fluorosilicate glass (SiOF) with 7% F (modelled as Si36F8O68), one H2O molecule, at one cell's bottleneck, in a ring of 8 Si and 8 O atoms, centred 2.32 Å from the nearest atom of the undisturbed glass, closest contact H to O 1.85 Å; r2SCAN on r2SCAN+rVV10 geometries (remark: not checked against measurements; the glass is a bond-switching model); E<sub>TS</sub> − E<sub>gas</sub> for permeation (TS: highest point of the easiest path through the glass, gas: free-gas reference state): 0.04 eV; E<sub>a</sub> for diffusion (highest transition state on the easiest route through the glass vs. the most stable site): 0.38 eV
a-HfSiO<sub>4</sub>, one Ne atom; rev-vdW-DF2 on r2SCAN+rVV10 geometries (remark: not checked against measurements; a learned potential made the glass; in some cells the top is approximate, as no saddle converged); overall permeation barrier along the optimal minimum-energy path (MEP) through the glass, referenced to the isolated gas species (5-cell median): 0.94 eV; 5-cell median of the bottleneck energy on the easiest diffusion path through the glass, relative to the most stable site: 0.98 eV
low-k organosilicate glass (SiCOH) with a 2:3 CH3:Si ratio (Si<sub>27</sub>C<sub>18</sub>O<sub>45</sub>H<sub>54</sub> supercell), one Xe atom, at the bottleneck of one simulation cell, centered 1.54 Å from the nearest atom of the unperturbed glass, shortest guest–host contact Xe···H 2.90 Å; PBE0-D3(BJ) on r2SCAN+rVV10 geometries (remark: not checked against measurements; the glass is a bond-switching model); E<sub>TS</sub> − E<sub>gas</sub> for permeation (TS: highest point of the easiest path through the glass, gas: free-gas reference state): 0.88 eV; E<sub>a</sub> for diffusion (highest transition state on the easiest route through the glass vs. the most stable site): 0.97 eV
SiO<sub>2</sub> (amorphous, densified), one N2 molecule, diffusion bottleneck of a single cell, in an Si8O8 ring, centered 1.66 Å from the closest atom of the guest-free glass, closest contact d(N–O) = 2.49 Å; r2SCAN+rVV10 (remark: not checked against measurements; the glass is a bond-switching model); E<sub>TS</sub> − E<sub>gas</sub> for permeation (TS: highest point of the easiest path through the glass, gas: free-gas reference state): 1.74 eV; E<sub>a</sub> for diffusion (highest transition state on the easiest route through the glass vs. the most stable site): 1.90 eV; ΔE<sub>ZPE</sub> for the barrier to permeation: 0.06 eV
hydrogenated amorphous silicon carbide (SiC:H) with 42% H (modelled as Si40C44H60), one CO2 molecule, at one cell's bottleneck, centred 1.45 Å from the nearest atom of the undisturbed glass, closest contact O to H 2.07 Å; PBE0-D3(BJ) on r2SCAN+rVV10 geometries (remark: not checked against measurements; the glass is a bond-switching model; for the intact gas, which may also react with the glass; the barrier is only a lower bound for its path); E<sub>TS</sub> − E<sub>gas</sub> for permeation (TS: highest point of the easiest path through the glass, gas: free-gas reference state): 1.64 eV; E<sub>a</sub> for diffusion (highest transition state on the easiest route through the glass vs. the most stable site): 2.03 eV
sp²-bonded amorphous BN, one Xe atom, at the migration bottleneck of one model cell, inside a ring containing 8 B and 8 N, centre 2.44 Å from the nearest atom of the guest-free glass, minimum guest–host distance 2.63 Å (Xe–B); rev-vdW-DF2 on r2SCAN+rVV10 geometries (remark: not checked against measurements; the glass is a bond-switching model); E<sub>TS</sub> − E<sub>gas</sub> for permeation (TS: highest point of the easiest path through the glass, gas: free-gas reference state): 3.22 eV; E<sub>a</sub> for diffusion (highest transition state on the easiest route through the glass vs. the most stable site): 2.84 eV
a-Si<sub>4</sub>O<sub>5</sub>N<sub>2</sub>, one Xe atom; r2SCAN+rVV10 (remark: not checked against measurements; a learned potential made the glass); overall permeation barrier along the optimal minimum-energy path (MEP) through the glass, referenced to the isolated gas species (5-cell median): 4.58 eV; activation energy for permeation with ZPE correction (peak of the most favourable route through the glass, measured from the free gas, median across 5 cells): 4.60 eV; 5-cell median of the bottleneck energy on the easiest diffusion path through the glass, relative to the most stable site: 4.73 eV; diffusion activation barrier E<sub>D</sub> with zero-point vibrational energy (deepest well to the highest point on the easiest path through the amorphous matrix, median for 5 cells): 4.74 eV
phosphosilicate glass (PSG) with P:Si = 1:8 (Si<sub>32</sub>P<sub>4</sub>O<sub>74</sub> model), one Ne atom, at the bottleneck of one simulation cell, within a ring of 10 Si, 1 P and 11 O, centered 2.21 Å from the nearest atom of the unperturbed glass, shortest contact Ne···O 2.41 Å; PBE0-D3(BJ) on r2SCAN+rVV10 geometries (remark: not checked against measurements; the glass is a bond-switching model); E<sub>TS</sub> − E<sub>gas</sub> for permeation (TS: highest point of the easiest path through the glass, gas: free-gas reference state): 0.38 eV; E<sub>a</sub> for diffusion (highest transition state on the easiest route through the glass vs. the most stable site): 0.47 eV
OSG network (SiCOH) of composition Si<sub>30</sub>C<sub>10</sub>O<sub>55</sub>H<sub>30</sub> with a third as many CH3 groups as silicon atoms, one triplet O2 molecule, at the bottleneck of one simulation cell, in a ring of 11 Si and 11 O, centered 1.31 Å from the nearest atom of the unperturbed glass, shortest contact O–H 2.35 Å; r2SCAN+rVV10 (remark: not checked against measurements; the glass is a bond-switching model; the search can miss sites where the gas takes an electron or reacts); E<sub>TS</sub> − E<sub>gas</sub> for permeation (TS: highest point of the easiest path through the glass, gas: free-gas reference state): 0.31 eV; E<sub>a</sub> for diffusion (highest transition state on the easiest route through the glass vs. the most stable site): 0.57 eV; ΔE<sub>ZPE</sub> for the barrier to permeation: 0.04 eV
borophosphosilicate glass with three B and two P to 14 Si (modelled as Si28B6P4O75), one Cl2 molecule, at one cell's bottleneck, in a ring of 7 Si, 3 B, 1 P and 11 O atoms, centred 1.73 Å from the nearest atom of the undisturbed glass, closest contact Cl to B 2.62 Å; r2SCAN on r2SCAN+rVV10 geometries (remark: not checked against measurements; the glass is a bond-switching model; bonds of the glass change); E<sub>TS</sub> − E<sub>gas</sub> for permeation (TS: highest point of the easiest path through the glass, gas: free-gas reference state): 2.09 eV; E<sub>a</sub> for diffusion (highest transition state on the easiest route through the glass vs. the most stable site): 2.10 eV
non-crystalline SiOCN with 11 atom % H (represented by Si<sub>40</sub>O<sub>40</sub>N<sub>18</sub>C<sub>10</sub>H<sub>14</sub>), one Ne atom, bottleneck ring of one model cell (9 Si, 6 N, 3 O), center-to-nearest-atom distance 1.61 Å in the undisturbed glass, minimum contact distance 1.99 Å (Ne···H); r2SCAN+rVV10 (remark: not checked against measurements; the glass is a bond-switching model); E<sub>TS</sub> − E<sub>gas</sub> for permeation (TS: highest point of the easiest path through the glass, gas: free-gas reference state): 0.28 eV; E<sub>a</sub> for diffusion (highest transition state on the easiest route through the glass vs. the most stable site): 0.43 eV; ΔE<sub>ZPE</sub> for the barrier to permeation: 0.02 eV
amorphous SiO2 with one OH group to six Si (modelled as Si36O75H6), one CO2 molecule; PBE0-D3(BJ) on r2SCAN+rVV10 geometries (remark: not checked against measurements; the glass is a bond-switching model; in some cells a lower path may be missing); overall permeation barrier along the optimal minimum-energy path (MEP) through the glass, referenced to the isolated gas species (5-cell median): 0.60 eV; 5-cell median of the bottleneck energy on the easiest diffusion path through the glass, relative to the most stable site: 0.96 eV
amorphous Si2N2O, one Kr atom, at one cell's bottleneck, in a ring of 6 Si, 3 N and 3 O atoms, centred 1.46 Å from the nearest atom of the undisturbed glass, closest contact Kr to Si 2.24 Å; rev-vdW-DF2 on r2SCAN+rVV10 geometries (remark: not checked against measurements; a learned potential made the glass; bonds of the glass change); E<sub>TS</sub> − E<sub>gas</sub> for permeation (TS: highest point of the easiest path through the glass, gas: free-gas reference state): 7.31 eV
hydrogenated amorphous silicon carbonitride (SiCN:H) with 39% H (modelled as Si36N22C28H54), one Kr atom, at one cell's bottleneck, centred 2 Å from the nearest atom of the undisturbed glass, closest contact Kr to H 2.26 Å; r2SCAN on r2SCAN+rVV10 geometries (remark: not checked against measurements; the glass is a bond-switching model); E<sub>TS</sub> − E<sub>gas</sub> for permeation (TS: highest point of the easiest path through the glass, gas: free-gas reference state): 1.20 eV; E<sub>a</sub> for diffusion (highest transition state on the easiest route through the glass vs. the most stable site): 0.95 eV
amorphous Si<sub>42</sub>C<sub>10</sub>O<sub>64</sub> cell representing H-free SiOC with 9 at.% C, one H2O molecule, at the bottleneck of one simulation cell, within a ring of 7 Si, 2 C and 5 O, centered 1.54 Å from the nearest atom of the unperturbed glass, shortest contact H···O 1.69 Å; PBE0-D3(BJ) on r2SCAN+rVV10 geometries (remark: not checked against measurements; the glass is a bond-switching model; for the intact gas, which may also react with the glass); E<sub>TS</sub> − E<sub>gas</sub> for permeation (TS: highest point of the easiest path through the glass, gas: free-gas reference state): 0.82 eV; E<sub>a</sub> for diffusion (highest transition state on the easiest route through the glass vs. the most stable site): 1.32 eV
organosilicate glass (SiCOH) with CH2 as a quarter of its bridges (modelled as Si32C16O48H32), one CO2 molecule, at one cell's bottleneck, in a ring of 8 Si, 2 C and 6 O atoms, centred 1.58 Å from the nearest atom of the undisturbed glass, closest contact O to H 2.32 Å; r2SCAN on r2SCAN+rVV10 geometries (remark: not checked against measurements; the glass is a bond-switching model); E<sub>TS</sub> − E<sub>gas</sub> for permeation (TS: highest point of the easiest path through the glass, gas: free-gas reference state): 0.68 eV; E<sub>a</sub> for diffusion (highest transition state on the easiest route through the glass vs. the most stable site): 0.84 eV